We ran transition-state theory on ωB97M-V//r²SCAN+rVV10 on the reaction Mo(CO)6 → Mo(CO)5* + CO at a full inhibitor layer of hexafluoroacetylacetone (enol) (bound by Hhfac + OH* → C5HO2F6* + H2O; 2.7 per nm²), less one molecule per cell, on amorphous Al2O3 with 7.2 OH per nm² (1.11 nm² cell, gas at 10 Pa) (remark: not checked against measurements; an unconfirmed saddle; one patch of a glass that a learned potential made; the slab has a lower form; with estimated vibrations) and found that its log10 of the net rate per site in s⁻¹, ignoring competing reactions (150 °C) is -16.7, its log10 of the net rate per site in s⁻¹, ignoring competing reactions (250 °C) is -13.6 and its log10 of the net rate per site in s⁻¹, ignoring competing reactions (350 °C) is -11.4. We ran r²SCAN with semicore states on a Zn atom (bonded to 5 O at 1.94 to 2.29 Å) in amorphous InGaZnO4 of low density (5.53 g/cm³) (defect-free, quenched sample 1) (remark: such values missed their lab check; a learned potential made the glass; the sign means little, as η is near 1) and found that its quadrupole coupling C_Q of ⁶⁷Zn is -15.0 MHz. We ran ωB97M-V//ωB97X-D3(BJ) on the gas-phase dissociation Zn(OH)(Me-amd)⁻ → Zn(OH) + Me-amd⁻ (Me-amd: N,N'-dimethylacetamidinato) (remark: not checked against measurements; the ion is at best metastable; a dipole-bound anion wouldn't show in this basis) and found that its dissociation energy at 0 K is 1.67 eV. When the reaction Cr(hfac)2* + Hhfac(g) → Cr(hfac)3* + H* (on O) at a top Cr atom (originally bonded to 5 O) on bare Cr2O3(01-12) (1.32 nm² cell) is calculated with rev-vdW-DF2//r²SCAN+rVV10 (remark: not checked against measurements; a state may be metastable; crowded by its periodic images), the reaction energy of the ligand's uptake is -1.39 eV. We ran r²SCAN ΔSCF on r²SCAN+rVV10 geometries on an O atom (in O3; bonded to O, and to C of the surface) of reacted O3 (turned into CH3O3 (with CH3 from the slab, on Si)) on CH3-terminated α-cristobalite SiO2(101) (4.9 Si-CH3/nm²) (at a coverage of 0.61/nm²) (remark: its lab check passed, but had no case like this; other products may be lower) and found that its initial-state part of the O 1s shift (relative to the substrate's own line) is 2.44 eV. We ran PBE0-D3(BJ)/SMD//B3LYP-D4 with no outer waters on the aqueous conversion of [Mg(NH2OH)(H2O)5]²⁺ (octahedral, singlet, ligand bound by 1 O on N, protonated at amine N) to [Mg(NH2OH)(H2O)4]²⁺ (trigonal bipyramidal, singlet, ligand bound by 1 O on N, protonated at amine N) (balanced by liquid water; ligand, in any protonation state: hydroxylamine) (remark: not checked against measurements) and found that its standard Gibbs energy change at 25 °C is 12.6 kJ/mol. When a P–H defect pair (P_Si–H_i) in β-silicon nitride (q = -2) is calculated with DFT (r2SCAN) (remark: such values missed their lab check), the initial-state N 1s binding-energy shift from the perfect crystal (one atom 3.4 Å from the defect's centre) is -0.90 eV, the initial-state N 1s binding-energy shift from the perfect crystal (one atom 3.7 Å from the defect's centre) is -1.00 eV and the initial-state N 1s binding-energy shift from the perfect crystal (one atom 4.0 Å from the defect's centre) is -1.14 eV. When the reaction F(g) → F(surface) on initially bare InP(110), after adsorbing 8.2 F per nm² (1.47 nm² cell) is calculated with r²SCAN+rVV10 (remark: this method missed its lab check on metals; a rebuilt layer, which a real surface needn't reach), the mean reaction energy (from zero up to this coverage) is -4.38 eV. We ran harmonic transition-state theory on optB88-vdW//rev-vdW-DF2 on the loss of one F atom from adsorbed MoO2F to the Mo(111) surface, leaving MoO2* and F* (remark: the same calculation in rev-vdW-DF2 missed its lab check on barriers; the saddle has no imaginary mode on a rigid slab) and found that its log10 of the forward rate constant in s⁻¹ (200 °C) is 10.5, its log10 of the forward rate constant in s⁻¹ (300 °C) is 10.9, its log10 of the forward rate constant in s⁻¹ (400 °C) is 11.3 and its log10 of the backward rate constant in s⁻¹ (300 °C, per site at unit coverages) is 11.7. We ran rev-vdW-DF2 on r²SCAN+rVV10 geometries on one Ne atom in hydrogenated amorphous carbon with 36 atomic percent hydrogen (simulated as C96H54) (deepest energy well in a single cell, centered 2.71 Å from the closest atom of the undisturbed matrix, with a closest contact of 2.72 Å between Ne and H) (remark: not checked against measurements; the glass is a bond-switching model) and found that its solution energy (from the free gas, negative if bound) is -0.12 eV. When an O atom (neighbours Zn at 1.90 Å (which has 4 O), Zn at 2.00 Å (4 O), Zn at 2.00 Å (3 O), In at 2.37 Å (6 O); 3.14 Å from the defect) at interstitial H (charge -1; as H on metal; nearest metals Zn at 1.7 Å, Zn at 1.9 Å, Zn at 2.3 Å, Zn at 2.6 Å and Zn at 3.1 Å) in indium zinc oxide (amorphous, 1 In per 5 Zn) is calculated with LAK on r²SCAN geometries (remark: such values missed their lab check; a learned potential made the glass; usually not the lowest form at this charge), the quadrupole coupling C_Q of ¹⁷O is 5.13 MHz and the field-gradient asymmetry η is 0.25. When wurtzite Al0.67Sc0.33N with 8.33% La on the cation sublattice ((0001) film, biaxial strain ε = +1%, one quasi-random cation arrangement in an Al28Sc16La4N48 cell) is calculated with DFT-PBEsol (remark: not checked against measurements), the lattice constant a is 3.367 Å and the lattice constant c is 5.010 Å. When a free-standing (001) film of 2 cation layers cut from polar orthorhombic (Pca21) HfO2 (polar axis c, with 2 × (O replaced by 2 F) on each face per 26 Å² cell, faces named by its polarization as cut) is calculated with one-shot HSE06 on r²SCAN+rVV10 orbitals and geometries (remark: not checked against measurements; the film left that phase as it relaxed, and what it became depends on the search; rough, as the bare film leaves this phase), the energy change from the bare film (per O replaced by 2 F, taking up HF and giving off H2O, negative if favorable) is -2.218 eV. We ran DFT-PBEsol on the step along [011] on the Al-terminated (100) surface of nickel monoaluminide (NiAl) (Pm-3m) (most stable PBEsol step-edge termination at mid-range chemical potentials (least coordinated atom: Al, CN 6), stoichiometric, without reconstruction, 1 layer high, derived from the (2 -1 1) vicinal face with 4.0 Å terraces) (remark: rough, as it depends on the slab's thickness; such dipoles came out smaller than the few measured ones) and found that its step dipole moment per period (positive if it lowers the work function) is 0.003 D. We ran harmonic transition-state theory on rev-vdW-DF2 on the dissociation step MoO(OH)Cl2(ad) → MoOCl2(ad) + OH(ad) on β-Mo2N(001) with mixed Mo/N termination (remark: this method missed its lab check on barriers) and found that its log10 of the forward rate constant in s⁻¹ (200 °C) is 1.5, its log10 of the forward rate constant in s⁻¹ (300 °C) is 3.6, its log10 of the forward rate constant in s⁻¹ (400 °C) is 5.1 and its log10 of the backward rate constant in s⁻¹ (300 °C, per site at unit coverages) is 10.3. We ran DFT (r2SCAN) on an O atom (bonded to 3 In and 1 Zn; 3.17 Å from the defect) at an O vacancy holding one H (charge +1; as H on metal; the missing O was bonded to 3 In; nearest metals In at 2.1 Å, In at 2.3 Å, In at 2.5 Å, In at 3.1 Å and In at 3.2 Å) in amorphous In-Zn oxide (In:Zn = 5:1) (remark: such values missed their lab check; a learned potential made the glass) and found that its quadrupole coupling C_Q of ¹⁷O is 1.36 MHz and its field-gradient asymmetry η is 0.34. When Al substituting for Ir at the Σ3 (112)[1-10] symmetric tilt grain boundary in CsCl-type IrAl (one antisite atom per 0.88 nm²) is calculated with RPBE (remark: not checked against measurements), the Rice-Wang change in the work of separation per antisite atom (negative if embrittling) (antisite atom at its most stable site on either fracture surface) is -1.87 eV. We ran scalar-relativistic r²SCAN on an isolated system of one neutral argon atom and one neutral xenon atom (lowest-energy electronic solution found) and found that its highest occupied orbital energy (0.25 Å apart) is -3.50 eV, its highest occupied orbital energy (0.3 Å apart) is -3.90 eV, its highest occupied orbital energy (0.35 Å apart) is -3.96 eV, its highest occupied orbital energy (0.4 Å apart) is -4.13 eV, its highest occupied orbital energy (0.45 Å apart) is -4.03 eV and its highest occupied orbital energy (0.5 Å apart) is -3.68 eV. We ran rev-vdW-DF2 on r²SCAN+rVV10 geometries on one He atom on free-standing monolayer h-BN with a triangular nine-atom hole (six B and three N) whose 9 rim atoms each carry one H (remark: r2SCAN+rVV10 missed its lab check on the few such cases measured; partly strain, at r2SCAN+rVV10's lattice constant) and found that its barrier to pass through the sheet from its physisorption well is 0.020 eV. When aniline adsorbed on bare C54-TiSi2(001) slab (1.57 nm² surface unit cell) is calculated with r²SCAN+rVV10 (remark: not checked against measurements; includes a rearrangement of the surface; the slab has a lower form), the molecular adsorption energy (negative if bound) is -1.75 eV. We ran HISS on a normal As-As bond close to the interface between Al2O3 and the As-terminated GaAs(001) surface (1.0 Å into the GaAs from interface 1, the upper As-terminated (001) face of GaAs against Al2O3, total charge 0, reaction: As-As + H2 → As-H + H-As) (remark: one path at one site in one model; not checked against measurements) and found that its energy of the initial state relative to the neutral site alone and H2 in the gas is 0.08 eV, its energy of the transition state relative to the neutral site alone and H2 in the gas is 1.67 eV and its energy of the final state relative to the neutral site alone and H2 in the gas is 0.53 eV. When the gas-phase dissociative ionization e⁻ + AlCl(NHMe) → AlCl + NHMe⁺ (rearranged) + 2 e⁻ is calculated with ωB97M-V//ωB97X-D3(BJ) (remark: not checked against measurements), the thermochemical threshold energy at 0 K is 7.91 eV. When the EI fragmentation of gaseous P(SH) to P⁺ (P(SH) + e⁻ → P⁺ + SH + 2e⁻) is calculated with PBE0-D3(BJ)//ωB97X-D3(BJ) (remark: not checked against measurements; a ground state's spin is unsure), the thermochemical threshold energy at 0 K is 13.38 eV. We ran PBEsol ΔSCF on r²SCAN+rVV10 geometries on a C atom (bonded to 3 H and Ga; one of 2 alike) of intact adsorbed GaMe3 on bare AlN(10-10) (coverage 1.08 per nm²) (remark: its lab check passed, but had no case like this; partly dissociated, with a bond stretched by over 18%; at best metastable, as a reacted form is lower) and found that its core-level C 1s binding energy (from the vacuum level of the adsorbate-free surface, calibrated to one measured line) is 288.50 eV.